First-principles data

Crystal; Symmetry; Theory; Incompressibility [GPa]
RhLiK₂H₆; Fm-3m, no. 225; HSE; 33
Zr6C3O2; C2/m; GGA-PBEsol; 198
Co₈W; I4/mmm, no. 139; MACE-MPA-0 (machine-learned potential); 219
Y2ScIrGa3SnGe; Pm; r²SCAN; 93
In3AlSbP2As; Ima2; PET-OMAD-S+D3(BJ) (machine-learned potential); 63
Zn₂Be₂TeSe₃; Pm, no. 6; PET-MAD-S 1.6+D3(BJ) (machine-learned potential); 65
Ni₄Pd₂Pt; R3m, no. 160; MACE-MPA-0 (machine-learned potential); 196
PtTi₂; I4/mmm, no. 139; EAM (force field); 148
Sn₄PtIrCaSr; Amm2, no. 38; r²SCAN; 69
NiCoV₂Si₂; R-3m, no. 166; GGA-PBEsol; 184
Ni₆HfSi₆; P6/mmm, no. 191; GGA-PBEsol; 199
WTiO₃; C2/m, no. 12; GGA-PBEsol; 223